Computed values

We ran r2SCAN+U on the yttrium vanadium oxide Y2VO5 (P212121) and found that its crystal density is 5.03 g/cc and its formation energy ΔE_cp relative to the most competing phases is 52 meV/atom.
When PtSi2P4 (P-3) is calculated with r2SCAN+rVV10, the crystal density is 4.79 g/cc, the formation energy ΔE_cp relative to the most competing phases is 39 meV/atom and the cohesive energy E_c is 4.68 eV per atom.
When the cobalt iridium oxide CoIrO3 (R3c) is calculated with r2SCAN+U, the crystal density is 9.45 g/cc, the formation energy ΔE_cp relative to the most competing phases is 123 meV/atom and the density of states at the Fermi level is 0.25 per eV per atom.
When Ga2Te3 (gallium sesquitelluride) (Cc) is calculated with r2SCAN+rVV10, the crystal density is 5.56 g/cc and the cohesive energy E_c is 3.10 eV per atom. Experimentally, Ga2Te3 (F-43m) has a cohesive energy of 3.04 eV per atom (heats of formation). Experimentally, Ga2Te3 (cubic, F-43m) has a density of 5.57 g/cm³ (298 K).
We ran DFT-r2SCAN on the Tm-Fe-Al compound TmFe4Al8 (I4/mmm) and found that its crystal density is 5.39 g/cc, its formation energy ΔE_cp relative to the most competing phases is -29 meV/atom and its density of states at the Fermi level is 0.47 per eV per atom.
When Ag2AlIO6 (R3) is calculated with r2SCAN+rVV10, the crystal density is 6.22 g/cc, the formation energy ΔE_cp relative to the most competing phases is 17 meV/atom and the cohesive energy E_c is 3.93 eV per atom.
We ran r2SCAN+rVV10 on CrSiTeO7 (P21) and found that its crystal density is 4.44 g/cc, its formation energy ΔE_cp relative to the most competing phases is 105 meV/atom and its cohesive energy E_c is 5.00 eV per atom.
We ran r2SCAN+rVV10 on the chromium iridium selenide Cr2IrSe5 (P-1) and found that its crystal density is 7.28 g/cc, its formation energy ΔE_cp relative to the most competing phases is 76 meV/atom, its cohesive energy E_c is 4.18 eV per atom and its density of states at the Fermi level is 0.33 per eV per atom.